SrAg2SiTe4 (I222) was studied in HSE06, where its calculated band-gap energy equals 0.00 eV.
NaLiThBr6 (P-31c) was studied in HSE06, where its calculated band-gap energy equals 5.39 eV.
Within HSE06, Ba2YIrO6 (Fm-3m) is found to have a calculated band-gap energy of 0.83 eV.
Within r²SCAN, NiBi2 (C2/m) is found to have a calculated band-gap energy of 0.00 eV.